First-principles data

An interstitial tungsten atom (W_{i}) in 4H-SiC (4H, q = +4) was studied in r²SCAN (remark: such values missed their lab check), where its C 1s EB(defective) − EB(pristine) in the initial-state picture for an atom 1.9 Å from the defect centre equals 3.40 eV, its initial-state C 1s BE shift vs. the perfect crystal (avg. of 2 atoms, 2.2 Å from defect center) equals 2.88 eV, its initial-state C 1s BE shift vs. the perfect crystal (avg. of 2 atoms, 2.3 Å from defect center) equals 2.80 eV, its C 1s EB(defective) − EB(pristine) in the initial-state picture for an atom 2.7 Å from the defect centre equals 2.24 eV, its C 1s EB(defective) − EB(pristine) in the initial-state picture for an atom 3.5 Å from the defect centre equals 1.54 eV and its C 1s EB(defective) − EB(pristine) in the initial-state picture for an atom 3.6 Å from the defect centre equals 1.54 eV.

Within harmonic transition-state theory on RPBE//rev-vdW-DF2, CF2O(ads) → CFO(ads) + F(ads) on the Rh(100) surface (remark: the reactant is unbound in this method, so this means little) is found to have a log10 of the forward rate coefficient in s⁻¹ at 200 °C of 11.8, a log10 of the forward rate coefficient in s⁻¹ at 300 °C of 12.0 and a log10 of the forward rate coefficient in s⁻¹ at 400 °C of 12.2.

Within r²SCAN, anatase TiO2 (I41/amd) with a 1.56% Ce fraction on the Ti sublattice (4.6×10²⁰ cm⁻³) (neutral dopants on a regular lattice, r2SCAN cell of the dopant-free crystal, SOC off) (remark: not checked against measurements) is found to have a calculated band gap Eg of the undoped host of 2.548 eV and a calculated HOMO–LUMO gap of the doped supercell over the sampled k-points of 2.561 eV.

substitutional Mn on Al sites at the NiAl(110)/3C-SiC(111) interface (Si-terminated SiC) (one impurity atom per 1.16 nm², near-coincidence match of 10:14 surface cells, in-plane rotation 10.9°, misfit accommodated by straining SiC 1.4% and -0.6%) was studied in RPBE (remark: the same calculation in r2SCAN missed its lab check; an idealized interface, with no sites tried inside the SiC; includes a transfer of charge that parted faces wouldn't have), where its Rice-Wang ΔW_sep per solute, solute retained on the cleaved SiC surface (< 0 embrittling) equals 1.38 eV.

Ag/Au(111) (single adatom, 1.5% biaxial tensile strain) was studied in transition-state theory on PBEsol with r2SCAN+rVV10's prefactor (remark: not checked against measurements; only a scale, as the barrier is under 3 kT), where its single-path hopping rate in the most favorable direction at 250 °C equals 1.7e+11 s⁻¹ and its single-path hopping rate in the most favorable direction at 400 °C equals 2.8e+11 s⁻¹.

Within PBEsol on HSE06 geometries, the carbon-niobium pair (C_{O}–Nb_{Hf}) in m-HfO2 (charge 0, spin 1/2, on the O site with 4 Hf at a mean 2.20 Å, about C1 symmetry, nucleus: Hf with 6 O at 2.03 to 2.28 Å and 1 C at 2.26 Å, 2.26 Å from the atom with the most spin) (remark: this charge is never the stable one) is found to have an atomic spin population (Voronoi partitioning) of 0.023 electrons.

The tantalum-zinc pair (Ta_{Sn}–Zn_{Sn}) in tetragonal rutile SnO2 (charge 0, spin 1/2, about Cs symmetry, nucleus: Zn with 5 O at 2.01 to 2.27 Å, part of the defect, 2.27 Å from the atom with the most spin) was studied in PBEsol on HSE06 geometries, where its ⁶⁷Zn electric quadrupole coupling e²qQ/h equals 15.8 MHz and its atomic spin population (Voronoi partitioning) equals -0.004 electrons.

Within ωB97M-V//ωB97X-D3(BJ), the gas-phase dissociation Co(NH2)(iPr-amd)⁺ → Co(NH2)⁺ + iPr-amd (iPr-amd: N,N'-diisopropylacetamidinato) (remark: not checked against measurements; a ground state's spin is unsure) is found to have a dissociation energy at 0 K of 4.08 eV.

Within r2SCAN+rVV10, the band of the Si-O stretch of OH bonded to Hf and Si (one mode per cell) at the reacting site before the step O-HfCl3* + N2H4 → O-HfCl2(NHNH2)* + HCl (earlier: HfCl4 binds at O-H and loses Cl as HCl) on α-cristobalite SiO2(101) slab bearing 4.9 single silanols (≡Si-OH) per square nanometer of surface (computational cell 1.6 nm² in area) is found to have a d_avg of the bonds involved in the stretching mode of 1.675 Å and a Cartesian harmonic force constant k coupling the two atoms along their bond of 18.7 eV/Å².

the reaction SiH3Cl* → SiH3* + Cl* on Ru/Si-terminated CsCl-type RuSi(110) precovered with 2.1 tmm per nm² (0.97 nm² cell, tmm: trimethylenemethane) was studied in harmonic transition-state theory on RPBE//rev-vdW-DF2 (remark: the barrier may be too high, as the path starts above the reactants' lowest state; the path may rise further; only an estimate, as no saddle converged), where its log₁₀(k_−1/s⁻¹), reverse step, per site with θ = 1 for each reacting adsorbate, T = 300 °C equals 5.8 and its log10(reaction probability per collision from the gas) at 300 °C, site blocking by the layer ignored equals -4.0.

one Mg atom on a free-standing 1H-WSe2 monolayer with an Se tetravacancy, two adjacent sites vacant in both the top and bottom faces was studied in r2SCAN+rVV10 (remark: not checked against measurements; leaving the opening costs more), where its out-of-plane migration barrier through the layer, starting at the deepest site equals 1.82 eV.

Within r2SCAN+rVV10 on rev-vdW-DF2 geometries, an ordered monolayer of the phosphonic acid C12H27O3P (R-PO(OH)2 → RPO3* + H2, R = dodecyl) on (111) face of bare aluminum (surface density 3.63 molecules per nm², 1 in each cell) (remark: not checked against measurements) is found to have a substrate work function before coating of 4.17 eV.